Calculated properties

The (0001) surface of Ti4MoSn3 (P-31m, #162) was studied in r²SCAN, where its chlorine adsorption energy calculated with the r²SCAN functional equals -2.67 eV, its r2SCAN-calculated adsorption energy E_ads for OH equals -2.77 eV and its r2SCAN adsorption energy of Cl relative to that of OH equals 0.10 eV.

Within r²SCAN, the (111) surface of Co2Al9 (P2_1/c, #14) is found to have a chlorine adsorption energy calculated with the r²SCAN functional of -1.92 eV, a r2SCAN-calculated adsorption energy E_ads for OH of -1.86 eV and a r2SCAN adsorption energy of Cl relative to that of OH of -0.05 eV.